First-principles data

Calculations on gaseous SiCl2(SMe) (name: dichloro(methanethiolato)silicon) with B2GP-PLYP-D3(BJ)//ωB97X-D3(BJ) (remark: not checked against measurements) yield a vertical ionization energy of 8.24 eV, an adiabatic ionization energy of 7.06 eV, a vertical electron affinity of 1.56 eV, an adiabatic electron affinity of 2.55 eV and an anion vertical detachment energy of 3.38 eV.
With B2GP-PLYP-D3(BJ)//ωB97X-D3(BJ), we obtain for gaseous WOCl4(AsH3) (name: (arsine)tetrachlorooxotungsten) (remark: not checked against measurements) a vertical ionization energy of 10.22 eV, a vertical electron affinity of 3.05 eV, an adiabatic electron affinity of 3.32 eV and an anion vertical detachment energy of 3.49 eV.
Calculations on gaseous Zr(vinyl)4 (name: tetravinylzirconium) with PBE0-D3(BJ)//ωB97X-D3(BJ) (remark: not checked against measurements) yield a vertical ionization energy of 8.59 eV, an adiabatic ionization energy (the cation is rearranged) of 4.93 eV, an adiabatic electron affinity of 0.75 eV and an anion vertical detachment energy of 1.06 eV.
With CCSD(T)//ωB97X-D3(BJ), we obtain for gaseous TiCl2I (name: dichloroiodotitanium) (remark: a large triples correction) a vertical ionization energy of 8.65 eV.
Calculations on gaseous AlH2(hmds) (name: (bis(trimethylsilyl)amido)dihydridoaluminium) with ωB97M-V//ωB97X-D3(BJ) yield a vertical ionization energy of 8.88 eV.
Calculations on gaseous Mo(OMe) (name: methoxomolybdenum) with PBE0-D3(BJ)//ωB97X-D3(BJ) (remark: not checked against measurements) yield a vertical ionization energy of 7.37 eV, an adiabatic ionization energy of 7.17 eV, a vertical electron affinity of 0.44 eV, an adiabatic electron affinity of 0.50 eV and an anion vertical detachment energy of 0.51 eV.
Calculations on gaseous PbI3 (name: lead triiodide) with PBE0-D3(BJ)//ωB97X-D3(BJ) (remark: not checked against measurements) yield a vertical ionization energy of 8.42 eV, an adiabatic ionization energy (the cation is rearranged) of 7.81 eV and an adiabatic electron affinity of 4.17 eV.
Calculations on gaseous Ru(NH3) (name: ammineruthenium) with B2GP-PLYP-D3(BJ)//ωB97X-D3(BJ) (remark: not checked against measurements; a ground state's spin is unsure) yield a vertical ionization energy of 5.71 eV, an adiabatic ionization energy of 5.59 eV and an adiabatic electron affinity (the anion is in loosely held pieces) of 0.68 eV.
Calculations on gaseous MoCl3I (name: trichloroiodomolybdenum) with ωB97M-V//ωB97X-D3(BJ) (remark: not checked against measurements; unsure, as CCSD(T) disagrees) yield a vertical ionization energy of 8.79 eV.
With B2GP-PLYP-D3(BJ)//ωB97X-D3(BJ), we obtain for gaseous SiH3(NHMe) (name: (methylamino)silane) (remark: not checked against measurements) a vertical ionization energy of 9.12 eV and an adiabatic ionization energy of 8.60 eV.
With r²SCAN-D4//ωB97X-D3(BJ), we obtain for gaseous GeHEt2 (name: diethylhydridogermanium) (remark: not checked against measurements) a vertical ionization energy of 7.49 eV, an adiabatic ionization energy of 6.65 eV, a vertical electron affinity of 0.58 eV, an adiabatic electron affinity of 1.27 eV and an anion vertical detachment energy of 1.73 eV.
Calculations on gaseous HfCp(OMe)3 (name: (cyclopentadienyl)trimethoxohafnium) with B2GP-PLYP-D3(BJ)//ωB97X-D3(BJ) (remark: not checked against measurements) yield a vertical ionization energy of 8.83 eV and an adiabatic ionization energy of 8.05 eV.
Calculations on gaseous SiH3(OtBu) (name: (tert-butoxy)silane) with r²SCAN-D4//ωB97X-D3(BJ) (remark: not checked against measurements) yield a vertical ionization energy of 9.62 eV and an adiabatic ionization energy of 9.18 eV.
Calculations on gaseous FeF2(CO)3 (name: tricarbonyldifluoroiron) with B2GP-PLYP-D3(BJ)//ωB97X-D3(BJ) (remark: not checked against measurements) yield a vertical ionization energy of 9.00 eV and a vertical electron affinity of 0.01 eV.
Calculations on gaseous ZnEt(OEt) (name: ethoxo(ethyl)zinc) with CCSD(T)//ωB97X-D3(BJ) (remark: not checked against measurements) yield a vertical ionization energy of 9.37 eV and an adiabatic ionization energy of 8.99 eV.
Calculations on gaseous IrH2F (name: fluorodihydridoiridium) with PBE0-D3(BJ)//ωB97X-D3(BJ) (remark: not checked against measurements) yield a vertical ionization energy of 9.54 eV, an adiabatic ionization energy of 9.42 eV, a vertical electron affinity of 1.01 eV, an adiabatic electron affinity of 2.26 eV and an anion vertical detachment energy of 2.46 eV.
With B2GP-PLYP-D3(BJ)//ωB97X-D3(BJ), we obtain for gaseous SnMe3(CF3) (name: trimethyl(trifluoromethyl)tin) (remark: not checked against measurements) a vertical ionization energy of 10.27 eV and an adiabatic ionization energy of 9.02 eV.
Calculations on gaseous MoHCl4 (name: tetrachlorohydridomolybdenum) with PBE0-D3(BJ)//ωB97X-D3(BJ) (remark: not checked against measurements) yield a vertical ionization energy of 8.83 eV, an adiabatic ionization energy (the cation is rearranged) of 8.14 eV, a vertical electron affinity of 2.82 eV, an adiabatic electron affinity of 3.44 eV and an anion vertical detachment energy of 3.85 eV.
With B2GP-PLYP-D3(BJ)//ωB97X-D3(BJ), we obtain for gaseous BMe3 (name: trimethylborane) a vertical ionization energy of 10.84 eV and an adiabatic ionization energy of 9.80 eV.
With PBE0-D3(BJ)//ωB97X-D3(BJ), we obtain for gaseous ReI2 (name: rhenium diiodide) (remark: not checked against measurements) a vertical ionization energy of 8.37 eV, an adiabatic ionization energy of 8.33 eV and an adiabatic electron affinity of 2.17 eV.
Calculations on gaseous BiBr3 (name: bismuth tribromide) with B2GP-PLYP-D3(BJ)//ωB97X-D3(BJ) (remark: not checked against measurements) yield a vertical ionization energy of 9.96 eV, an adiabatic ionization energy of 9.67 eV, a vertical electron affinity of 1.53 eV, an adiabatic electron affinity of 2.42 eV and an anion vertical detachment energy of 3.73 eV.
With ωB97M-V//ωB97X-D3(BJ), we obtain for gaseous S(OH)2 (name: dihydroxosulfur) (remark: not checked against measurements) a vertical ionization energy of 9.34 eV and an adiabatic ionization energy of 8.79 eV.
Calculations on gaseous InH3(SMe2) (name: (dimethyl sulfide)trihydridoindium) with CCSD(T)//ωB97X-D3(BJ) (remark: not checked against measurements) yield a vertical ionization energy of 9.61 eV, an adiabatic electron affinity (the anion is in loosely held pieces) of 0.34 eV and an anion vertical detachment energy (the anion is in loosely held pieces) of 3.84 eV.
With PBE0-D3(BJ)//ωB97X-D3(BJ), we obtain for gaseous CCl2BrI (name: bromodichloroiodomethane) a vertical ionization energy of 9.52 eV.